DFT results

Crystal; Symmetry; Case; Method; Remark; Result; experiment
Sc5Ge2Te2; Cmce; -; r2SCAN+rVV10; the magnetic order is undecided; "highest magnetic moment on any atom 0.37 Bohr magnetons; spontaneous magnetization 0.12 T; abs(P(E_F)) 15 %; FM stabilisation energy against the most favourable competing order 2 meV per magnetic atom"; -
Hf3GaC; Cmcm; interstitial B; DFT-r2SCAN; -; "B binding energy (one added atom) -0.76 eV; relaxation volume Ω_rel of an interstitial boron atom 8.6 Å3; B-induced change in net cell magnetic moment (one atom added) 0.00 Bohr magnetons"; -
La3PtSn; Pnma, #62; -; DFT-r2SCAN; -; K_0 50 GPa; -
simonite TlHgAs3S6; -; -; r2SCAN+rVV10; -; "crystallographic density D_x 4.99 g/cc; decomposition energy (negative if stable) 0 meV per atom; cohesive energy (E_coh) 3.04 eV/atom"; density = 5.036 g/cm³ (simonite, single crystal, calculated from cell, X-ray cell)
Ba3CoN3; P63/m, #176; (20-21) facet; DFT-r2SCAN; -; workfunction 1.85 eV; -
RbAl2Ge2; P-3m1, #164; -; DFT-r2SCAN; -; total magnetic moment per atom 0.00 Bohr magnetons per atom; -
BaCuSb2; Cmcm, #63; (101) facet; r2SCAN+rVV10; -; surface formation energy 0.64 J/m²; -
CdC4HO4N3·2H2O; P21/c, #14; (100) facet; r2SCAN+rVV10; -; ionization potential 7.74 eV; -